First-principles data

1. CoTaRe2O5 (space group Pm), gap: HSE06, wavelength: 365, period: 100, width: 30, height: 150: r2SCAN+U, with independent particles optical constant n of the film at a wavelength of 365 nm 2.33, film k at 365 nm 1.81
2. Pb3Se2S (space group P-3m1), gap: G0W0, wavelength: 365, period: 100, width: 30, height: 150: r2SCAN+rVV10 with the gap of G₀W₀@r2SCAN, with independent particles optical constant n of the film at a wavelength of 365 nm 4.40, film k at 365 nm 4.09
3. Zn2Ru5Te12 (space group Pmn21), gap: HSE06, wavelength: 365, period: 100, width: 30, height: 100: r2SCAN+rVV10 with the gap of HSE06, with independent particles optical constant n of the film at a wavelength of 365 nm 4.13, film k at 365 nm 2.34
4. Ag2NbMo2Te6 (space group C2/m), gap: HSE06, wavelength: 365, period: 100, width: 30, height: 150: r2SCAN+rVV10, with independent particles optical constant n of the film at a wavelength of 365 nm 3.55, film k at 365 nm 2.10
5. MgTaVRh3Sb3 (space group Cm), gap: HSE06, wavelength: 365, period: 100, width: 30, height: 150: r2SCAN with the gap of HSE06, with independent particles optical constant n of the film at a wavelength of 365 nm 3.90, film k at 365 nm 2.67
6. Ta2W3Si10 (space group I4/mmm), gap: HSE06, wavelength: 365, period: 100, width: 28, height: 150: r2SCAN, with independent particles optical constant n of the film at a wavelength of 365 nm 4.08, film k at 365 nm 2.43
7. NbNi2Zn (space group Fm-3m), gap: HSE06, wavelength: 365, period: 100, width: 30, height: 150: r2SCAN, with independent particles optical constant n of the film at a wavelength of 365 nm 3.58, film k at 365 nm 3.42
8. anti-K2NiF4-type Ca4Bi2O, gap: own, wavelength: 365, period: 100, width: 30, height: 150: r2SCAN with the gap of VASP's r2SCAN, with independent particles optical constant n of the film at a wavelength of 365 nm 3.10, film k at 365 nm 2.04
9. Zn3Ru8Te19 (space group Pmn21), gap: own, wavelength: 365, period: 100, width: 30, height: 150: r2SCAN+rVV10, with independent particles optical constant n of the film at a wavelength of 365 nm 3.64, film k at 365 nm 2.67
10. AgRh2Ir3Sb4Se8 (space group P-3), gap: HSE06, wavelength: 365, period: 100, width: 30, height: 150: r2SCAN+rVV10, with independent particles optical constant n of the film at a wavelength of 365 nm 3.52, film k at 365 nm 2.37
11. IrVO4 (space group I41md), gap: HSE06, wavelength: 365, period: 100, width: 30, height: 150: r2SCAN+U, with independent particles optical constant n of the film at a wavelength of 365 nm 2.47, film k at 365 nm 1.03
12. Ti3TaFe2NiIrAs4 (space group Pmm2), gap: own, wavelength: 365, period: 100, width: 30, height: 150: r2SCAN with the gap of VASP's r2SCAN, with independent particles optical constant n of the film at a wavelength of 365 nm 3.77, film k at 365 nm 2.93